compound  symmetry  case  method  remark  electron affinity χ [eV]
Ag7PS6  P213  (111) surface, ending in S (out of Ag3S) over 3 Ag and Ag, from the bulk band edges  r2SCAN  -  4.2
RbBF4  Pnma  (100)-oriented surface, top layer F (out of 3 F), then B, 2 F (out of 3 F) and F, from the bulk band edges  HSE06  -  0.9
BaCaCoN2  C2/m  (001) surface, ending in Ba over N, from the bulk band edges  r2SCAN  The ionisation energy lies outside the usual range, so it may be wrong  1.3
Cu2BeGeS4  I-42m  (101)-oriented surface, top layer a half layer of Be, then S, from the bulk band edges  HSE06  -  4.7
Ag2HgGeTe4  I-4  (112)-oriented surface, top layer Te, then Ag2HgGe, from the bulk band edges  HSE06  -  5.5
KAuS5  Ibam  (110) surface, ending in 2 S over half a plane of K and S, from the bulk band edges  r2SCAN  -  3.2
MoF3  R-3c  (0001)-oriented surface, top layer a half layer of F, then Mo, from the bulk band edges  HSE06  -  3.6
ZnSe2O5  C2/c  (11-1)-oriented surface, top layer O, then Se, from the bulk band edges  r2SCAN  -  2.9
brannerite-type MnV2O6  C2/m  (010) surface, ending in MnV2O6 over MnV2O6, from the bulk band edges  r2SCAN+U  -  4.7
CaScS2F  P4/nmm  (111) surface, ending in Ca over S, from the bulk band edges  HSE06  -  4.6
Cu2ZnSnSe3S  P1  (1-10)-oriented surface, top layer CuSnSeS, then CuSe, from the bulk band edges  r2SCAN  -  5.1
BiOSe  I4/mmm  (103)-oriented surface, top layer a half layer of Bi, then OSe, from the bulk band edges  HSE06  -  4.4
CuInGa4Se8  P-42m  (103)-oriented surface, top layer Se, then Se and Ga, from the bulk band edges  r2SCAN+rVV10  -  4.8
Ba4Hf3TiO12  Amm2  (100) surface, ending in TiO2 over BaO, from the bulk band edges  r2SCAN  -  3.1
M-type LuTaO4  C2/c  (11-1) surface, ending in O over Lu, from the bulk band edges  HSE06  -  0.8
SrCu2O3  Cmmm  (111) surface, ending in O over Cu, from the bulk band edges  HSE06  -  2.3